## silicon replacing hafnium paired with a vacancy of oxygen at the 180-degree domain wall on (010) in polar orthorhombic (Pca21) Hf0.5Zr0.5O2, with the tetragonal pattern reversed and the polar layers in register, which is locally Pbca, cations ordered in planes that alternate along c, charge 0, defect at (0, 0, 0) and (0.25, -0.25, -0.25) of the non-polar parent's cell, 3-fold O site, one defect per 53 Å² of wall
r2SCAN+rVV10 results
remark: not checked against measurements; the defect partly reverses its neighbours
defect binding energy at the domain wall, where positive values favor binding: -0.075 eV
abs(E_domain 1 − E_domain 2) of the defect: 0.071 eV

## Mg in place of Al at the 180° domain wall on (21-30) in wurtzite AlN, an IDB* with a kink every 2½ cells, whose step moves those kinks, charge -1, one defect per 82 Å² of wall
HSE06 on r2SCAN+rVV10 geometries results
remark: not checked against measurements; uncorrected for its images' field, which can attract the wall
defect binding energy at the domain wall, where positive values favor binding: 0.069 eV
abs(E_domain 1 − E_domain 2) of the defect: 0.000 eV

## a vacancy of O at the 180° domain wall on (010) in polar orthorhombic (Pca21) Hf0.5Zr0.5O2, with the tetragonal pattern reversed and the polar layers in register, which is locally Pbca, cations ordered in planes that alternate along c, charge +2, defect at (0.25, 0.25, 0.25) of the non-polar parent's cell, 4-fold O site, one defect per 53 Å² of wall
PBEsol on r2SCAN+rVV10 geometries results
remark: not checked against measurements; uncorrected for its images' field, which can attract the wall
defect binding energy at the domain wall, where positive values favor binding: -0.001 eV
abs(E_domain 1 − E_domain 2) of the defect: 0.065 eV

## Nd_Li at the 180° (11-20) DW in R3c-LiNbO3, Y-wall, charge state +2, defect site (0.25, 0.25, 0.25) in rhombohedral coordinates of the non-polar reference structure, 82 Å² wall area per defect
r2SCAN on r2SCAN+rVV10 geometries results
remark: not checked against measurements; uncorrected for its images' field, which can attract the wall
defect binding energy at the domain wall, where positive values favor binding: 0.067 eV
abs(E_domain 1 − E_domain 2) of the defect: 0.000 eV

## H substituting for O at the 180° domain wall on (010) in ferroelectric orthorhombic (Pca2_1) Hf0.5Zr0.5O2, with the tetragonal pattern reversed and the polar layers in register, which is locally Pbca, cations ordered in planes that alternate along c, charge +1, defect at (0.25, 0.25, 0.25) of the non-polar parent's cell, 4-fold O site, one defect per 53 Å² of wall
r2SCAN+rVV10 results
remark: not checked against measurements; uncorrected for its images' field, which can attract the wall
defect binding energy at the domain wall, where positive values favor binding: -0.005 eV
abs(E_domain 1 − E_domain 2) of the defect: 0.004 eV

## (Sc_Al, V_N) defect pair at the 180° domain wall parallel to (11-20) in hexagonal wurtzite AlN, armchair wall between inversion domains, defect charge +1, coordinates (0.333, 0.667, 0) and (0.333, 0.667, -0.5) referred to the nonpolar parent cell, one complex in 107 Å² of wall
r2SCAN+rVV10 results
remark: not checked against measurements; uncorrected for its images' field, which can attract the wall
defect binding energy at the domain wall, where positive values favor binding: 0.169 eV
abs(E_domain 1 − E_domain 2) of the defect: 0.223 eV

## Sc substituting for Al paired with O substituting for N at the 180° domain wall on (10-10) in wurtzite AlN, IDB*, zigzag orientation, q = +1, defect components at r1 = (0.333, 0.667, 0) and r2 = (0.333, 0.667, -0.5) (non-polar parent cell), wall cross-section 93 Å² per defect
HSE06 on r2SCAN+rVV10 geometries results
remark: not checked against measurements; uncorrected for its images' field, which can attract the wall
defect binding energy at the domain wall, where positive values favor binding: 0.063 eV
abs(E_domain 1 − E_domain 2) of the defect: 0.284 eV

## B_Al complexed with Sc_Al at the (10-10) wall between 180° domains in wurtzite-structured AlN, IDB*, zigzag orientation, q = 0, defect components at r1 = (0.333, 0.667, 0) and r2 = (-0.333, 0.333, -0.5) (non-polar parent cell), wall cross-section 93 Å² per defect
LDA on r2SCAN+rVV10 geometries results
remark: not checked against measurements
defect binding energy at the domain wall, where positive values favor binding: 0.126 eV
abs(E_domain 1 − E_domain 2) of the defect: 0.082 eV